First-principles data

[DFT-PBEsol] MnZn3SeTe3 (Amm2), pressurized to 2 GPa: maximum distance from Te to its first-shell neighbors = 2.655 Å, volumetric strain = -3.470 %